First-principles data

With r2SCAN meta-GGA, we obtain for Mn4CoPt15 in P4/mmm, No. 123 a ρλ product along the least favorable axis of 10.3 ×10⁻¹⁶ Ω m² and a current spin polarization of 26 %.

With r2SCAN meta-GGA, we obtain for Ta2Pd in Fmmm a ħω_p of 5.79 eV, an rms band velocity at the Fermi level of 5.42 ×10⁵ m/s, a figure of merit ρ_0λ of 8.44 ×10⁻¹⁶ Ω m², a minimum plasma frequency of 4.92 eV, a largest intraband plasma frequency of 6.93 eV and a resistivity scaling figure of merit ρλ for the best axis of 5.37 ×10⁻¹⁶ Ω m².

Calculations on Y2Co15Al2 in R-3m, No. 166 with r2SCAN meta-GGA yield a NN Co–Co separation of 2.36 angstrom, a Co–Al nearest-neighbor distance of 2.52 angstrom and an Y–Co nearest-neighbor distance of 2.86 angstrom.

With r²SCAN+rVV10, we obtain for C9H16N2O3 in P-1, No. 2 a linear pressure coefficient of E_g of -51.0 meV/GPa, a calculated bandgap volume deformation potential α_V of 0.72 eV, a calculated slope of the minimum direct gap vs. ln(V/V_0) of 0.76 eV and a bulk modulus −V(∂P/∂V) of 14.1 GPa.

With r2SCAN meta-GGA, we obtain for Na2MnSc2S6 in C2/m a mean atomic volume of 20.8 Å3/atom.

Calculations on Sr4Mg3Pd2 in C2/m with r2SCAN meta-GGA yield a reflectivity for light of wavelength 450 nm of 49 %, a reflectivity for light of wavelength 550 nm of 64 %, a reflectivity for light of wavelength 633 nm of 67 % and a reflectivity for light of wavelength 650 nm of 68 %.

With r²SCAN+SOC, we obtain for Cs2BrClF8 in Immm a spin splitting of the valence band of 0.00 meV, a valence-band spin-splitting constant of 0.00 eV Å, a conduction-electron spin splitting of 0.00 meV and a spin-splitting coefficient α for conduction electrons of 0.00 eV Å.

Calculations on FeSbS in P21/c with r2SCAN meta-GGA yield an electron occupation of the 3p subshell per sulfur atom of 4.4 and a barycentre of the filled part of the S 3p band referenced to the valence band edge E_v of -4.69 eV.

Calculations on W2Mn3Si in R-3m, No. 166 with r2SCAN meta-GGA yield a ħω_p of 2.22 eV, an rms band velocity at the Fermi level of 2.04 ×10⁵ m/s, a figure of merit ρ_0λ of 22.8 ×10⁻¹⁶ Ω m², a minimum plasma frequency of 2.02 eV, a largest intraband plasma frequency of 2.32 eV and a resistivity scaling figure of merit ρλ for the best axis of 21.0 ×10⁻¹⁶ Ω m².

Calculations on Rb4TeSe in P4/mmm, No. 123 with r²SCAN+rVV10 shifted to the HSE06 gap yield a refractive index perpendicular to the c axis at 589 nm of 1.95 and a refractive index along the c axis at 589 nm of 1.96.

With r2SCAN meta-GGA, we obtain for Y4Ru3Ga in P4/mmm, No. 123 a Bader volume averaged over Y sites of 14.9 Å³, a Bader volume averaged over Ru sites of 26.3 Å³ and a Bader volume averaged over Ga sites of 24.0 Å³.

With r²SCAN+rVV10, we obtain for Ba4O3 in R-3m, No. 166 a L* of 37, a CIE 1976 a* coordinate of 20, a CIE b* of -5 and a chroma C* of 21.